Relaxed structures from a DFT study of Rh on Ge's site in GeO2 (P42/mnm)

They can include metastable forms and reference structures, such as a clean host or a free molecule. Learned potentials proposed many of the starting structures, and made any amorphous part.

A periodic cell (Ge47O96Rh, charge +1, net moment 2 μB), relaxed in HSE06:
144
Lattice="0 8.8155 8.5845 8.8155 0 -8.5845 0 8.8155 -8.5845" pbc="T T T"
O 7.465 7.466 -14.302
O 7.962 5.263 -12.875
Ge 6.612 6.613 -12.865
O 5.262 7.962 -12.875
O 7.959 9.672 -12.851
O 7.464 7.464 -11.437
Ge 4.407 8.817 -11.446
O 5.753 10.17 -11.442
O 7.461 11.878 -11.442
Ge 8.814 13.224 -11.446
O 7.961 5.253 -10.013
Ge 6.61 6.611 -10.011
O 5.253 7.962 -10.013
O 3.542 9.67 -10.014
O 7.959 9.671 -10.007
Ge 6.609 11.021 -10.013
O 5.258 12.373 -10.013
O 7.961 14.089 -10.014
O 7.473 3.041 -8.584
Ge 4.407 4.408 -8.584
O 5.754 5.755 -8.584
O 3.04 7.473 -8.584
O 7.462 7.462 -8.584
Ge 4.408 8.82 -8.584
O 5.752 10.17 -8.584
O 7.461 11.878 -8.584
Ge 8.811 13.222 -8.584
O 5.257 3.558 -7.153
O 3.558 5.257 -7.153
O 7.961 5.253 -7.155
Ge 6.61 6.611 -7.157
O 5.253 7.961 -7.155
O 3.542 9.67 -7.154
O 7.96 9.671 -7.161
Ge 6.609 11.021 -7.155
O 5.258 12.373 -7.155
O 7.961 14.089 -7.154
O 7.959 0.856 -7.106
Ge 6.584 2.231 -7.15
Ge 2.23 6.585 -7.15
O 0.855 7.96 -7.106
Ge 2.221 11.037 -7.132
Ge 6.593 15.409 -7.132
O 5.761 1.35 -5.721
O 3.059 3.06 -5.727
O 7.465 3.054 -5.721
Ge 4.407 4.408 -5.714
O 1.349 5.762 -5.721
O 5.756 5.756 -5.727
O 3.053 7.466 -5.721
O 7.464 7.464 -5.731
Ge -0.001 8.816 -5.663
Ge 4.407 8.817 -5.722
O 1.349 10.165 -5.718
O 5.753 10.17 -5.726
O 3.06 11.876 -5.711
O 7.461 11.878 -5.726
Ge 4.407 13.223 -5.722
Ge 8.814 13.223 -5.722
O 5.754 14.571 -5.711
Ge 6.607 2.208 -4.286
O 5.261 3.554 -4.291
O 3.554 5.262 -4.291
O 7.962 5.263 -4.293
Ge 2.207 6.608 -4.286
Ge 6.612 6.613 -4.303
O 0.855 7.96 -4.267
O 5.262 7.962 -4.293
O 3.552 9.669 -4.29
O 7.959 9.672 -4.316
Ge 2.202 11.019 -4.28
Ge 6.607 11.023 -4.297
O 0.853 12.369 -4.29
O 5.261 12.37 -4.292
O 3.554 14.077 -4.292
O 3.06 3.061 -2.872
Ge 0 4.408 -2.862
Ge 4.407 4.408 -2.861
O 1.353 5.754 -2.857
O 5.755 5.755 -2.872
O 3.061 7.462 -2.857
O 7.465 7.466 -2.865
Ge 4.407 8.815 -2.862
O 1.351 10.167 -2.852
O 5.761 10.166 -2.862
O 3.059 11.875 -2.857
O 7.465 11.869 -2.862
Ge 4.407 13.223 -2.869
O 1.349 14.577 -2.862
O 5.756 14.572 -2.857
O 3.053 16.281 -2.862
Ge -0.001 8.816 -2.838
Ge 2.221 2.222 -1.452
Ge 6.593 6.594 -1.452
O 7.959 9.672 -1.477
O 0.855 16.775 -1.477
O 0.853 3.543 -1.43
O 3.556 5.259 -1.428
Ge 2.205 6.61 -1.428
O 0.855 7.96 -1.422
O 5.272 7.962 -1.43
O 3.562 9.67 -1.429
Ge 2.205 11.021 -1.427
Ge 6.584 11.047 -1.434
O 0.854 12.378 -1.429
O 5.257 12.374 -1.43
O 3.558 14.073 -1.43
Ge 2.23 15.4 -1.434
Rh -0.001 0 0.001
O 1.354 1.355 0.001
O 3.05 3.051 0.001
Ge 0.003 4.409 0.001
Ge 4.407 4.408 0.001
O 1.354 5.753 0.001
O 5.764 5.765 0.001
O 3.062 7.461 0.001
O 7.46 7.461 0.001
Ge -0.001 8.816 0.001
Ge 4.406 8.812 0.001
O 1.353 10.169 0.001
O 5.774 10.158 0.001
O 3.061 11.877 0.001
O 1.342 14.59 0.001
O 0.853 3.543 1.431
O 3.556 5.259 1.429
Ge 2.205 6.61 1.429
O 0.855 7.96 1.423
O 5.272 7.962 1.431
O 3.562 9.67 1.43
Ge 2.205 11.021 1.428
O 0.854 12.378 1.43
Ge -0.001 8.816 2.839
Ge 0 4.408 2.863
O 1.353 5.754 2.858
O 3.061 7.462 2.858
Ge 4.407 8.815 2.863
O 1.351 10.167 2.854
Ge 2.207 6.608 4.287
O 0.855 7.96 4.268
O 3.552 9.669 4.291
Ge 2.203 11.019 4.281
O 0.853 12.369 4.291
Ge -0.001 8.816 5.664
O 1.349 10.165 5.719

A periodic cell (Ge47O96Rh, net moment 1 μB), relaxed in HSE06:
144
Lattice="0 8.8155 8.5845 8.8155 0 -8.5845 0 8.8155 -8.5845" pbc="T T T"
O 7.466 7.462 -14.306
O 7.963 9.668 -12.877
O 5.757 10.165 -11.452
O 7.466 11.874 -11.452
O 7.466 7.462 -11.447
Ge 4.406 8.814 -11.448
O 7.97 5.273 -10.006
Ge 6.614 6.611 -10.014
O 5.26 7.959 -10.019
O 3.551 9.668 -10.019
O 7.963 9.668 -10.022
Ge 6.612 11.02 -10.029
O 5.26 12.371 -10.022
O 7.964 14.081 -10.019
O 7.466 3.059 -8.562
Ge 4.408 4.408 -8.578
O 5.759 5.757 -8.583
O 3.056 7.464 -8.586
O 7.464 7.467 -8.585
Ge 0 8.816 -8.578
Ge 4.405 8.813 -8.59
O 5.757 10.165 -8.606
O 7.466 11.875 -8.606
O 3.553 5.263 -7.151
Ge 2.204 6.612 -7.155
Ge 6.609 6.613 -7.155
O 0.855 7.961 -7.151
O 5.253 7.951 -7.163
O 3.543 9.661 -7.163
O 7.968 9.663 -7.164
Ge 2.205 11.018 -7.155
Ge 6.612 11.02 -7.187
O 5.255 12.376 -7.164
O 7.97 14.088 -7.163
Ge 6.614 15.426 -7.155
O 7.963 0.853 -7.146
Ge 6.612 2.204 -7.14
O 5.26 3.556 -7.146
O 7.964 5.265 -7.149
O 5.74 10.148 -5.802
O 7.483 11.891 -5.802
O 5.757 1.35 -5.717
O 3.054 3.058 -5.721
O 7.466 3.059 -5.717
Ge 4.407 4.409 -5.721
O 1.351 5.759 -5.722
O 5.757 5.762 -5.721
O 3.057 7.465 -5.722
O 7.465 7.469 -5.724
Ge 0.001 8.815 -5.721
Ge 4.405 8.813 -5.73
O 1.354 10.166 -5.721
O 3.061 11.873 -5.724
Ge 4.399 13.233 -5.737
O 5.758 14.57 -5.724
Ge 6.612 2.204 -4.292
O 5.26 3.556 -4.292
O 3.553 5.263 -4.292
O 7.963 5.265 -4.292
Ge 2.204 6.612 -4.292
Ge 6.611 6.615 -4.292
O 0.855 7.961 -4.292
O 5.267 7.973 -4.292
O 3.565 9.675 -4.292
O 7.975 9.656 -4.292
Ge 2.207 11.019 -4.292
Rh 6.612 11.02 -4.292
O 0.857 12.371 -4.292
O 5.248 12.383 -4.292
O 3.555 14.077 -4.292
O 7.956 14.066 -4.292
Ge 6.613 15.424 -4.292
O 5.26 16.774 -4.292
O 3.054 3.058 -2.863
Ge 0.003 4.411 -2.854
Ge 4.407 4.409 -2.863
O 1.351 5.759 -2.862
O 5.757 5.762 -2.863
O 3.057 7.465 -2.862
O 7.465 7.469 -2.86
Ge 0.001 8.815 -2.863
Ge 4.405 8.813 -2.854
O 1.354 10.166 -2.863
O 3.061 11.873 -2.86
Ge 0.002 13.226 -2.863
O 1.351 14.575 -2.862
O 5.758 14.57 -2.86
O 3.057 16.28 -2.862
O 5.74 10.148 -2.782
O 7.483 11.891 -2.782
Ge 4.399 13.233 -2.847
Ge 2.203 2.206 -1.429
O 0.865 3.563 -1.421
O 3.553 5.263 -1.433
Ge 2.204 6.612 -1.429
Ge 6.609 6.613 -1.429
O 0.855 7.961 -1.433
O 5.253 7.951 -1.421
O 3.543 9.661 -1.421
O 7.968 9.663 -1.42
Ge 2.205 11.018 -1.429
Ge 6.612 11.02 -1.397
O 0.857 12.372 -1.435
O 5.255 12.376 -1.42
O 3.549 14.082 -1.425
Ge 2.204 15.427 -1.43
O 0.858 16.773 -1.425
O 1.349 1.352 0.001
O 3.059 3.057 -0.001
Ge 0.003 4.411 0.006
Ge 4.407 4.408 -0.006
O 1.352 5.76 0.002
O 5.759 5.757 -0.001
O 3.056 7.464 0.002
O 7.464 7.467 0.001
Ge 0 8.816 -0.006
Ge 4.405 8.813 0.006
O 1.349 10.167 -0.001
O 5.757 10.165 0.022
O 3.059 11.872 0.001
Ge 0.003 13.226 -0.005
O 1.352 14.575 -0.001
O 0.857 3.556 1.435
O 3.549 5.266 1.425
Ge 2.204 6.612 1.43
O 0.858 7.958 1.425
O 5.26 7.959 1.435
O 3.551 9.668 1.435
Ge 2.203 11.022 1.43
O 0.864 12.378 1.422
Ge 0.009 8.807 2.847
Ge 0.002 4.41 2.864
O 1.351 5.759 2.862
O 3.057 7.465 2.862
Ge 4.406 8.814 2.864
O 1.347 10.167 2.861
Ge 0.003 13.226 2.855
Ge 2.204 6.612 4.292
O 0.853 7.963 4.292
O 3.551 9.668 4.292
Ge 2.2 11.021 4.292
O 0.843 12.364 4.292
Ge 0.009 8.807 5.738
O 1.347 10.166 5.724

A periodic cell (Ge47O96Rh, charge -1), relaxed in HSE06:
144
Lattice="0 8.8155 8.5845 8.8155 0 -8.5845 0 8.8155 -8.5845" pbc="T T T"
O 7.468 7.467 -14.305
O 5.263 7.962 -12.877
O 7.962 9.67 -12.877
O 5.758 10.166 -11.451
O 7.465 11.873 -11.451
Ge 8.8 4.393 -11.436
O 7.468 7.467 -11.448
Ge 4.405 8.813 -11.447
O 7.978 5.285 -10
Ge 6.617 6.612 -10.014
O 5.263 7.962 -10.018
O 3.554 9.671 -10.018
O 7.964 9.668 -10.02
Ge 6.612 11.02 -10.022
O 5.26 12.372 -10.02
O 7.961 14.077 -10.018
O 7.466 3.058 -8.563
Ge 4.407 4.408 -8.586
O 5.76 5.756 -8.585
O 3.055 7.463 -8.587
O 7.463 7.468 -8.584
Ge 4.407 8.815 -8.589
O 5.757 10.165 -8.606
O 3.06 11.871 -8.584
O 7.466 11.874 -8.606
O 5.76 14.571 -8.584
O 3.554 5.262 -7.155
O 7.961 5.262 -7.151
Ge 2.204 6.612 -7.151
Ge 6.607 6.612 -7.155
O 5.246 7.939 -7.169
O 0.854 7.962 -7.155
O 3.531 9.654 -7.169
O 7.973 9.658 -7.163
Ge 2.204 11.015 -7.155
Ge 6.612 11.02 -7.168
O 5.25 12.381 -7.163
O 7.978 14.101 -7.169
Ge 6.617 15.428 -7.155
O 7.964 0.852 -7.149
Ge 6.612 2.204 -7.146
O 5.26 3.556 -7.149
O 5.729 10.137 -5.828
O 7.494 11.902 -5.828
O 5.758 1.35 -5.718
O 3.059 3.061 -5.721
O 7.465 3.058 -5.718
Ge 4.407 4.409 -5.723
O 1.349 5.757 -5.722
O 5.755 5.757 -5.721
O 3.059 7.467 -5.722
O 7.466 7.455 -5.729
Ge 0.001 8.815 -5.722
Ge 4.423 8.831 -5.732
O 1.349 10.163 -5.721
O 3.047 11.874 -5.729
Ge 4.402 13.229 -5.722
Ge 8.8 13.208 -5.732
O 5.758 14.585 -5.729
O 3.554 0.855 -4.292
Ge 6.612 2.204 -4.292
O 5.262 3.554 -4.292
O 3.555 5.261 -4.292
O 7.961 5.262 -4.292
Ge 2.204 6.612 -4.292
Ge 6.608 6.621 -4.292
O 0.853 7.963 -4.292
O 5.265 7.969 -4.292
O 8.014 9.618 -4.292
O 3.561 9.673 -4.292
Ge 2.213 11.016 -4.292
Rh 6.612 11.02 -4.292
O 0.854 12.369 -4.292
O 5.21 12.422 -4.292
O 3.533 14.098 -4.292
O 7.958 14.071 -4.292
Ge 6.615 15.419 -4.292
O 3.059 3.061 -2.864
Ge 4.407 4.409 -2.862
O 1.349 5.757 -2.863
O 5.755 5.757 -2.864
O 3.059 7.467 -2.863
O 7.466 7.455 -2.856
Ge 0.001 8.815 -2.862
Ge 4.423 8.831 -2.852
O 1.349 10.163 -2.864
O 3.047 11.874 -2.856
Ge 0.003 13.226 -2.863
Ge 4.402 13.229 -2.862
O 1.348 14.572 -2.857
O 5.758 14.585 -2.856
O 3.06 16.283 -2.857
O 5.729 10.137 -2.756
O 7.494 11.902 -2.756
Ge 2.204 2.209 -1.429
O 0.877 3.57 -1.415
O 3.554 5.262 -1.429
Ge 2.204 6.612 -1.433
Ge 6.607 6.612 -1.429
O 5.246 7.939 -1.415
O 0.854 7.962 -1.429
O 3.531 9.654 -1.415
O 7.973 9.658 -1.421
Ge 2.204 11.015 -1.429
Ge 6.612 11.02 -1.416
O 0.854 12.369 -1.434
O 5.25 12.381 -1.421
O 3.549 14.083 -1.431
Ge 2.204 15.427 -1.43
O 0.859 16.772 -1.431
Ge 0 0 -0.002
O 1.348 1.353 0
Ge 0.001 4.409 0.005
Ge 4.407 4.408 0.002
O 1.352 5.76 0.003
O 3.055 7.463 0.003
O 7.463 7.468 0
Ge 0 8.815 0.002
Ge 4.407 8.815 0.005
O 1.348 10.168 0.001
O 5.757 10.165 0.021
O 3.06 11.871 0
Ge 0.001 13.225 -0.004
O 1.352 14.576 -0.003
O 0.854 3.553 1.434
O 3.549 5.267 1.431
Ge 2.204 6.612 1.43
O 0.859 7.957 1.431
O 5.263 7.962 1.434
O 3.554 9.671 1.434
Ge 2.204 11.025 1.43
O 0.877 12.386 1.415
Ge 0.003 4.411 2.863
O 1.348 5.756 2.857
O 3.06 7.468 2.857
Ge 0.006 8.81 2.862
Ge 4.405 8.813 2.863
O 1.361 10.166 2.856
Ge 2.204 6.612 4.292
O 0.875 7.941 4.292
Ge 2.195 11.023 4.292
O 0.847 12.366 4.292
Ge 0.006 8.81 5.723
O 1.361 10.166 5.729

A periodic cell (Ge47O96Rh, charge +1, net moment 2 μB), relaxed in DD-r2SCAN (24.9% exact exchange):
144
Lattice="0 8.7384 8.5328 8.7384 0 -8.5328 0 8.7384 -8.5328" pbc="T T T"
O 7.402 7.403 -14.215
O 7.889 5.22 -12.797
Ge 6.554 6.555 -12.786
O 5.219 7.89 -12.797
O 7.887 9.59 -12.773
O 7.401 7.402 -11.367
Ge 4.368 8.739 -11.377
O 5.7 10.078 -11.372
O 7.398 11.777 -11.372
Ge 8.737 13.108 -11.377
O 7.888 5.21 -9.952
Ge 6.552 6.553 -9.95
O 5.209 7.889 -9.952
O 3.508 9.588 -9.953
Ge 6.551 10.925 -9.952
O 5.214 12.262 -9.952
O 7.888 13.968 -9.953
O 7.887 9.589 -9.946
O 7.411 3.016 -8.532
Ge 4.369 4.369 -8.532
O 5.701 5.702 -8.532
O 3.015 7.412 -8.532
O 7.399 7.4 -8.532
Ge 4.37 8.742 -8.532
O 5.699 10.079 -8.532
O 7.398 11.778 -8.532
Ge 8.734 13.107 -8.532
O 7.886 0.852 -7.058
Ge 6.527 2.211 -7.106
O 5.213 3.525 -7.11
O 3.524 5.214 -7.11
O 7.888 5.21 -7.112
Ge 2.21 6.528 -7.106
Ge 6.552 6.553 -7.113
O 0.851 7.887 -7.058
O 5.209 7.889 -7.112
O 3.508 9.588 -7.11
O 7.887 9.589 -7.118
Ge 2.204 10.943 -7.087
Ge 6.551 10.925 -7.112
O 5.215 12.262 -7.111
O 7.888 13.968 -7.11
Ge 6.533 15.273 -7.087
O 5.707 1.336 -5.686
O 3.034 3.035 -5.692
O 7.402 3.031 -5.686
Ge 4.369 4.37 -5.68
O 1.335 5.709 -5.686
O 5.703 5.704 -5.692
O 3.029 7.403 -5.686
O 7.401 7.402 -5.696
Ge 4.368 8.739 -5.687
O 1.335 10.074 -5.683
O 5.7 10.078 -5.691
O 3.036 11.776 -5.675
O 7.398 11.777 -5.691
Ge 4.368 13.108 -5.687
Ge 8.737 13.108 -5.687
O 5.701 14.44 -5.675
Ge -0.001 8.739 -5.627
Ge 6.549 2.189 -4.259
O 5.217 3.521 -4.266
O 3.52 5.218 -4.266
O 7.889 5.22 -4.267
Ge 2.188 6.55 -4.259
Ge 6.554 6.555 -4.277
O 5.219 7.89 -4.267
O 3.518 9.587 -4.264
O 7.887 9.59 -4.29
Ge 2.183 10.922 -4.253
Ge 6.549 10.927 -4.271
O 0.848 12.258 -4.264
O 5.217 12.259 -4.265
O 3.52 13.957 -4.265
O 0.85 7.888 -4.241
O 3.036 3.037 -2.855
O 5.701 5.702 -2.855
Ge 4.368 13.108 -2.85
Ge 0 4.369 -2.844
Ge 4.368 4.37 -2.844
O 1.339 5.701 -2.839
O 3.037 7.4 -2.839
O 7.402 7.403 -2.848
Ge -0.001 8.739 -2.82
Ge 4.369 8.738 -2.844
O 1.336 10.075 -2.834
O 5.707 10.074 -2.845
O 3.034 11.774 -2.839
O 7.402 11.769 -2.845
O 1.335 14.447 -2.845
O 5.703 14.442 -2.839
O 3.029 16.141 -2.845
O 7.886 9.591 -1.472
O 0.851 16.625 -1.472
Ge 2.204 2.205 -1.444
O 0.849 3.51 -1.421
O 3.522 5.216 -1.42
Ge 6.533 6.534 -1.444
Ge 2.186 6.552 -1.419
O 0.85 7.888 -1.413
O 5.228 7.889 -1.421
O 3.528 9.588 -1.419
Ge 2.185 10.925 -1.418
Ge 6.527 10.949 -1.425
O 0.849 12.267 -1.419
O 5.213 12.263 -1.42
O 3.524 13.953 -1.42
Ge 2.21 15.267 -1.425
Rh -0.001 0 0.001
O 1.342 1.344 0.001
O 3.027 3.028 0.001
Ge 0.003 4.371 0.001
Ge 4.368 4.37 0.001
O 1.339 5.7 0.001
O 5.71 5.711 0.001
O 3.038 7.399 0.001
O 7.395 7.396 0.001
Ge -0.001 8.739 0.001
Ge 4.368 8.735 0.001
O 1.338 10.077 0.001
O 5.722 10.066 0.001
O 3.036 11.775 0.001
O 1.326 14.462 0.001
O 0.849 3.509 1.423
O 3.522 5.216 1.422
Ge 2.186 6.552 1.421
O 0.85 7.888 1.415
O 5.229 7.889 1.423
O 3.528 9.588 1.421
Ge 2.185 10.925 1.419
O 0.849 12.267 1.421
Ge 0 4.369 2.846
O 1.339 5.701 2.841
O 3.037 7.4 2.841
Ge -0.001 8.739 2.822
Ge 4.369 8.738 2.846
O 1.336 10.075 2.836
O 0.85 7.888 4.242
Ge 2.188 6.55 4.261
O 3.518 9.587 4.266
Ge 2.183 10.922 4.255
O 0.848 12.258 4.266
Ge -0.001 8.739 5.629
O 1.335 10.074 5.684

A periodic cell (Ge47O96Rh, net moment 1 μB), relaxed in DD-r2SCAN (24.9% exact exchange):
144
Lattice="0 8.7384 8.5328 8.7384 0 -8.5328 0 8.7384 -8.5328" pbc="T T T"
O 7.403 7.399 -14.219
O 7.89 9.586 -12.799
O 7.403 7.399 -11.379
Ge 4.367 8.737 -11.378
O 5.704 10.073 -11.383
O 7.403 11.773 -11.383
Ge 6.556 6.553 -9.953
O 5.216 7.887 -9.959
O 3.517 9.586 -9.959
O 7.891 9.586 -9.962
Ge 6.553 10.923 -9.969
O 5.216 12.26 -9.962
O 7.891 13.96 -9.959
O 7.898 5.23 -9.945
O 5.703 10.073 -8.555
O 7.404 11.773 -8.555
O 7.404 3.035 -8.51
Ge 4.369 4.369 -8.526
O 5.706 5.703 -8.532
O 3.032 7.401 -8.534
O 7.401 7.404 -8.533
Ge 0 8.739 -8.526
Ge 4.366 8.736 -8.538
O 3.035 11.771 -8.533
O 5.706 14.442 -8.533
O 7.891 0.848 -7.103
Ge 6.553 2.185 -7.096
O 5.216 3.522 -7.103
O 3.519 5.219 -7.108
O 7.891 5.221 -7.106
Ge 2.184 6.554 -7.112
Ge 6.551 6.555 -7.111
O 0.849 7.889 -7.108
O 5.209 7.878 -7.12
O 3.508 9.579 -7.12
O 7.896 9.581 -7.121
Ge 2.185 10.921 -7.111
Ge 6.553 10.923 -7.145
O 5.211 12.265 -7.121
O 7.898 13.968 -7.12
Ge 6.555 15.292 -7.111
O 5.686 10.055 -5.772
O 7.421 11.791 -5.772
O 5.704 1.335 -5.682
O 3.029 3.034 -5.686
O 7.403 3.035 -5.682
Ge 4.368 4.37 -5.686
O 1.336 5.706 -5.687
O 5.704 5.709 -5.686
O 3.032 7.402 -5.687
O 7.402 7.405 -5.69
Ge 0.001 8.738 -5.686
Ge 4.365 8.734 -5.695
O 1.339 10.074 -5.686
O 3.036 11.772 -5.69
Ge 4.358 13.118 -5.703
O 5.705 14.441 -5.69
Ge 6.553 2.185 -4.266
O 5.216 3.522 -4.266
O 3.519 5.219 -4.266
O 7.891 5.221 -4.266
Ge 2.184 6.554 -4.266
Ge 6.553 6.557 -4.266
O 0.85 7.889 -4.266
O 5.224 7.901 -4.266
O 3.532 9.594 -4.266
O 7.909 9.568 -4.266
Ge 2.188 10.923 -4.266
Rh 6.553 10.923 -4.266
O 0.852 12.26 -4.266
O 5.198 12.278 -4.266
O 7.883 13.945 -4.266
O 3.518 13.959 -4.266
Ge 6.554 15.289 -4.266
O 5.216 16.625 -4.266
O 3.03 3.034 -2.846
Ge 0.004 4.374 -2.837
Ge 4.368 4.37 -2.846
O 1.336 5.706 -2.845
O 5.704 5.709 -2.846
O 3.032 7.402 -2.845
O 7.402 7.405 -2.842
Ge 0.001 8.738 -2.846
Ge 4.365 8.734 -2.837
O 1.339 10.074 -2.846
O 5.686 10.055 -2.76
O 3.036 11.772 -2.842
O 7.421 11.791 -2.76
Ge 0.002 13.11 -2.846
Ge 4.358 13.118 -2.829
O 1.336 14.444 -2.844
O 5.705 14.441 -2.842
O 3.032 16.14 -2.844
Ge 2.183 2.187 -1.42
O 0.86 3.529 -1.412
O 3.519 5.219 -1.424
Ge 2.184 6.554 -1.42
Ge 6.551 6.555 -1.42
O 0.849 7.889 -1.424
O 5.209 7.878 -1.412
O 3.508 9.579 -1.412
O 7.896 9.581 -1.411
Ge 2.185 10.921 -1.42
Ge 6.553 10.923 -1.387
O 0.852 12.26 -1.426
O 5.211 12.265 -1.411
O 3.515 13.961 -1.416
Ge 2.184 15.292 -1.421
O 0.853 16.624 -1.416
O 1.334 1.337 0.001
Ge 0.002 4.372 0.006
Ge 4.369 4.369 -0.006
O 1.337 5.707 0.002
O 3.032 7.401 0.002
O 7.401 7.404 0.001
Ge 0 8.739 -0.006
Ge 4.366 8.736 0.006
O 1.334 10.076 0
O 5.703 10.073 0.023
O 3.035 11.771 0.001
Ge 0.002 13.11 -0.005
O 1.337 14.445 -0.001
O 0.852 3.522 1.427
O 3.515 5.223 1.416
Ge 2.184 6.554 1.422
O 0.853 7.885 1.416
O 5.216 7.887 1.427
O 3.517 9.586 1.427
Ge 2.183 10.925 1.421
O 0.86 12.268 1.413
Ge 0.002 4.371 2.846
O 1.336 5.706 2.845
O 3.032 7.402 2.845
Ge 0.01 8.728 2.83
Ge 4.367 8.737 2.846
O 1.333 10.074 2.843
Ge 0.004 13.112 2.837
Ge 2.184 6.554 4.267
O 0.85 7.888 4.267
O 3.517 9.586 4.267
Ge 2.181 10.924 4.267
O 0.837 12.253 4.267
Ge 0.01 8.728 5.703
O 1.333 10.074 5.69

A periodic cell (Ge47O96Rh, charge -1), relaxed in DD-r2SCAN (24.9% exact exchange):
144
Lattice="0 8.7384 8.5328 8.7384 0 -8.5328 0 8.7384 -8.5328" pbc="T T T"
O 7.405 7.404 -14.218
O 5.219 7.89 -12.799
O 7.889 9.588 -12.799
Ge 8.726 4.357 -11.367
O 7.405 7.404 -11.379
Ge 4.366 8.736 -11.378
O 5.705 10.074 -11.381
O 7.402 11.772 -11.381
Ge 6.558 6.555 -9.953
O 5.219 7.89 -9.957
O 3.521 9.589 -9.957
O 7.891 9.586 -9.959
Ge 6.553 10.923 -9.962
O 5.216 12.261 -9.959
O 7.888 13.956 -9.957
O 7.906 5.243 -9.938
O 5.704 10.074 -8.553
O 7.403 11.773 -8.553
O 7.403 3.034 -8.511
Ge 4.369 4.369 -8.534
O 5.707 5.702 -8.533
O 3.031 7.401 -8.535
O 7.4 7.405 -8.532
Ge 4.368 8.738 -8.536
O 3.036 11.77 -8.532
Ge 4.369 13.108 -8.531
O 5.707 14.441 -8.532
O 7.891 0.847 -7.105
Ge 6.553 2.185 -7.103
O 5.216 3.522 -7.105
O 3.52 5.218 -7.111
O 7.888 5.218 -7.107
Ge 2.184 6.554 -7.109
Ge 6.549 6.553 -7.111
O 0.849 7.89 -7.111
O 5.201 7.865 -7.126
O 3.495 9.571 -7.126
O 7.9 9.576 -7.12
Ge 2.184 10.918 -7.111
Ge 6.553 10.923 -7.125
O 5.206 12.27 -7.12
O 7.906 13.981 -7.126
Ge 6.558 15.293 -7.111
O 5.674 10.043 -5.798
O 7.433 11.803 -5.798
O 5.705 1.336 -5.683
O 3.035 3.036 -5.686
O 7.402 3.034 -5.683
Ge 4.368 4.37 -5.688
O 1.334 5.704 -5.687
O 5.702 5.704 -5.686
O 3.034 7.404 -5.687
O 7.403 7.391 -5.694
Ge 0.001 8.738 -5.688
Ge 4.381 8.751 -5.698
O 1.334 10.072 -5.686
O 3.021 11.773 -5.694
Ge 4.362 13.115 -5.688
Ge 8.726 13.095 -5.698
O 5.704 14.455 -5.694
O 3.52 0.85 -4.266
Ge 6.553 2.185 -4.266
O 5.218 3.52 -4.266
O 3.52 5.218 -4.266
O 7.888 5.218 -4.266
Ge 2.184 6.554 -4.266
Ge 6.551 6.562 -4.266
O 0.848 7.89 -4.266
O 5.222 7.896 -4.266
O 7.947 9.53 -4.266
O 3.527 9.591 -4.266
Ge 2.193 10.921 -4.266
Rh 6.553 10.923 -4.266
O 0.848 12.258 -4.266
O 5.16 12.317 -4.266
O 7.885 13.95 -4.266
O 3.497 13.979 -4.266
Ge 6.556 15.284 -4.266
O 3.035 3.036 -2.846
Ge 4.368 4.37 -2.844
O 1.334 5.704 -2.845
O 5.702 5.704 -2.846
O 3.034 7.404 -2.845
O 7.403 7.391 -2.837
Ge 0.001 8.738 -2.844
Ge 4.381 8.751 -2.834
O 1.334 10.072 -2.846
O 3.021 11.773 -2.837
Ge 0.002 13.11 -2.845
Ge 4.362 13.115 -2.844
O 1.333 14.441 -2.839
O 5.704 14.455 -2.837
O 3.035 16.143 -2.839
O 5.674 10.043 -2.734
O 7.433 11.803 -2.734
Ge 2.185 2.189 -1.42
O 0.873 3.537 -1.406
O 3.52 5.218 -1.42
Ge 2.184 6.554 -1.423
Ge 6.549 6.553 -1.42
O 0.849 7.89 -1.42
O 5.201 7.865 -1.406
O 3.495 9.571 -1.406
O 7.9 9.576 -1.412
Ge 2.184 10.918 -1.42
Ge 6.553 10.923 -1.407
O 0.848 12.258 -1.424
O 5.206 12.27 -1.412
O 3.515 13.962 -1.421
Ge 2.184 15.292 -1.421
O 0.854 16.623 -1.421
Ge 0 0 -0.001
O 1.333 1.338 0
Ge 0.001 4.37 0.005
O 1.338 5.707 0.004
O 3.031 7.401 0.004
O 7.4 7.406 0
Ge 0 8.739 0.002
Ge 4.368 8.738 0.005
O 1.333 10.077 0.001
O 5.704 10.074 0.022
O 3.036 11.77 0
Ge 0.001 13.109 -0.004
O 1.338 14.446 -0.003
O 0.848 3.519 1.425
O 3.515 5.223 1.422
Ge 2.184 6.554 1.422
O 0.854 7.885 1.422
O 5.219 7.89 1.425
O 3.521 9.589 1.425
Ge 2.185 10.928 1.421
O 0.873 12.276 1.407
Ge 0.002 4.372 2.846
O 1.333 5.703 2.84
O 3.035 7.405 2.84
Ge 0.006 8.732 2.845
Ge 4.366 8.736 2.846
O 1.347 10.074 2.838
Ge 2.184 6.554 4.267
O 0.871 7.867 4.267
Ge 2.176 10.926 4.267
O 0.842 12.255 4.267
Ge 0.006 8.732 5.689
O 1.347 10.074 5.695
